DFT results

Calculations on ordered In0.75Ga0.25As(11-20) (P3m1, #156) (10.5 Å film) with r2SCAN meta-GGA yield a surface energy σ of 0.48 J/m2.
Calculations on the (001) surface of Nb4SbSe8 (F-43m) (10.6 Å film) with vdW-DF2 yield a work function Φ of 5.06 eV.
With HSEsol, we obtain for In3Ga2As4Sb (Cm) a calculated largest gap near E_F of 0.410 eV and a calculated energy gap between occupied and unoccupied states of 0.410 eV.
With WC, we obtain for W3MoC4 (Imm2) (remark: doubtful: it includes the strain energy of another functional's geometry) a ΔE_f of -0.27 eV atom⁻¹.
With PET-MAD-S 1.6 (machine-learned potential), we obtain for the point defect Va_{Sn}[0] (site 2 of 6) in Sn3Ge3Si (Imm2, #44) (28-atom cell, from the pure elements) (remark: doubtful: a label or description may not fit the structure that was computed) a ΔE_f of 1.93 eV.
With r2SCAN meta-GGA, we obtain for the point defect Va_{Pt}[0] in CrPt2Al (P4/mmm, #123) (32-atom cell) an average outward displacement of the defect's nearest neighbors of -0.036 angstrom and a largest displacement of a host atom of 0.092 angstrom.
With HSE06 hybrid DFT, we obtain for the point defect Va_{Au}[0] (site 1 of 4) in La3Au8Al3 (P-1, #2) (28-atom cell, from the pure elements) (remark: doubtful: it includes the strain energy of another functional's geometry) a ΔE_f of 1.09 eV.
With HSE06 hybrid DFT, we obtain for ordered SrS0.2Se0.8(100) (I4/mmm, #139) (6.5 Å film) a surface energy σ of 0.83 J/m2.
With PBEsol+DMFT, we obtain for Cr2Si2O7 (C2/m, #12) (remark: not the ground state) a highest long-lived on-site d-electron moment in the paramagnetic (PM) phase of 2.953 μ_B and a maximum instantaneous local moment of a d shell of 3.076 μ_B.
Calculations on Zr2ZnAl (Amm2, #38) with r2SCAN meta-GGA yield an electronic DOS in a window of about ±0.2 eV centered on the Fermi energy of 0.959 states/eV per atom and a mean Fermi velocity ⟨v_F⟩ of 3.351 10⁵ m/s.
With GGA-PBEsol, we obtain for the (0001) surface of TaSn2 (P6422) (14.8 Å film) an electronic DOS in a window of about ±0.2 eV centered on the Fermi energy of 0.810 states/eV per atom.
Calculations on a (10-10) film of Sc2Co3Al (about 9 Å thick (on the ordered crystal's own axes), with Fe for the outermost Co) with HSE12s yield an electronic DOS in a window of about ±0.2 eV centered on the Fermi energy of 0.351 states/eV per atom, a spin polarization near E_F of 28.78 % and a highest spin magnetic moment among all atomic sites of 3.288 μ_B.
Calculations on a 2D sheet of astatine (Cmce, #64) (4 layers) with r2SCAN+D3(BJ) yield an electron affinity χ of 5.01 eV.
Calculations on VSi2O6(001) (C2/c, #15) (7.5 Å film) with r2SCAN+rVV10 yield an electronic DOS in a window of about ±0.2 eV centered on the Fermi energy of 0.161 states/eV per atom, a spin polarization near E_F of 100 % and a highest spin magnetic moment among all atomic sites of 1.617 μ_B.
Calculations on N substituting for Te in rock-salt GaTe (Fm-3m) (1 in 16) with r2SCAN meta-GGA yield an average distance from the impurity site to the 6 nearest atoms of 2.739 angstrom and a ΔV_atom/V_atom of -1.367 %.
With r2SCAN meta-GGA, we obtain for Mo substituting for Zr (site 2 of 2) in SrHfZr2N4 (R3m) (1 in 8) (remark: doubtful) a substitutional energy of 3.16 eV.
Calculations on the point defect Va_{Sn}[0] in Cs2SnHgBr6 (Fm-3m, #225) (40-atom cell, from the pure elements) with MS1 (remark: doubtful: it includes the strain energy of another functional's geometry) yield a ΔE_f of 0.71 eV.
Calculations on SrNiAl2 (R3m, #160) with PET-OMat-S (machine-learned potential) yield a min. optical phonon freq. at Γ (imag. as negative) of 84.43 cm^-1.
With r2SCAN meta-GGA, we obtain for the point defect Au_{Cu} (site 3 of 4) in Pt3Cu4Al (R3m, #160) (25% Au) a lattice constant a of 2.772 angstrom, a c lattice constant of 51.29 angstrom, an average distance from the impurity site to the 12 nearest atoms of 2.739 angstrom and a ΔV_atom/V_atom of 5.237 %.
Calculations on Sc3Pd12Sn (P4/mmm, #123) with r2SCAN meta-GGA yield a lattice constant a of 3.988 angstrom and a c lattice constant of 15.87 angstrom.
Calculations on Cs2AlGaH4 (Pm, #6) with GGA-PBEsol yield a cell volume per atom of 22.2 Å³/atom.
Calculations on the point defect Mg_{In} in wurtzite indium arsenide (P63mc, #186) (1 in 24) with r2SCAN meta-GGA yield a lattice constant a of 4.303 angstrom, a c lattice constant of 7.078 angstrom, an average distance from the impurity site to the 4 nearest atoms of 2.601 angstrom and a ΔV_atom/V_atom of -0.331 %.
With mTASK, we obtain for NaCdP (F-43m, #216) a calculated band-gap energy of 1.48 eV.
With HSE06 hybrid DFT, we obtain for a 2D sheet of ZrTeS4 a calculated largest gap near E_F of 1.828 eV and a calculated energy gap between occupied and unoccupied states of 1.828 eV.
Calculations on SrTlO2Br(010) (P21/m, #11) (4.4 Å film) with HSE03 yield a calculated E_g^dir of 3.703 eV.
With HISS, we obtain for ordered In0.5Al0.5Se (C2/c, #15) a calculated E_g^dir of 1.519 eV.
With HSE06 hybrid DFT, we obtain for SrIr2SnSb (P4/nmm) a calculated band-gap energy of 0.00 eV.
Calculations on the point defect Ge_{C} in Mn2ZnC (R-3m, #166) (1 in 7) with PET-OMat-S (machine-learned potential) yield a substitutional energy of 2.65 eV.
With GGA-PBEsol, we obtain for a neutral Ni-on-Sn antisite in Hf2Ni9Sn (P4/mmm) (48-atom cell) an average outward displacement of the defect's nearest neighbors of -0.078 angstrom and a largest displacement of a host atom of 0.081 angstrom.
Calculations on BaCu2Sb2(100) (P4/nmm, #129) (9.3 Å film) with HISS yield an electronic DOS in a window of about ±0.2 eV centered on the Fermi energy of 0.349 states/eV per atom.
With DFT-LDA, we obtain for Au9Sn(100) (C2/m, #12) (14.0 Å film) (remark: doubtful) an electronic DOS in a window of about ±0.2 eV centered on the Fermi energy of 0.264 states/eV per atom.
With HSE06 hybrid DFT, we obtain for HfZrCuSi4(001) (Cmcm, #63) (7.3 Å film) a work function Φ of 4.33 eV.